## NiAs-type titanium monoarsenide
PET-OMAD-S (machine-learned potential) results
elastic constant C44: 126.6 GPa
Poisson's ratio (Hill average): 0.297
longitudinal speed of sound in a polycrystal: 5.643 km/s
transverse speed of sound in a polycrystal: 3.033 km/s
elastic Debye temperature: 391.7 K

## niningerite (magnesium monosulfide)
LDA results
elastic constant C44: 56.80 GPa
Poisson's ratio (Hill average): 0.217
longitudinal speed of sound in a polycrystal: 7.644 km/s
transverse speed of sound in a polycrystal: 4.594 km/s
elastic Debye temperature: 589.6 K

## ScY2GaN4 (R-3m)
PET-OMat-S (machine-learned potential) results
elastic constant C44: 66.05 GPa
Poisson's ratio (Hill average): 0.335
longitudinal speed of sound in a polycrystal: 6.632 km/s
transverse speed of sound in a polycrystal: 3.303 km/s
elastic Debye temperature: 473.4 K

## In2BAsSb2 (I-4m2)
PET-OMat-S (machine-learned potential) results
elastic constant C44: 34.51 GPa
Poisson's ratio (Hill average): 0.302
Vickers hardness (empirical estimate): 3.709 GPa
longitudinal speed of sound in a polycrystal: 3.930 km/s
transverse speed of sound in a polycrystal: 2.093 km/s
elastic Debye temperature: 230.4 K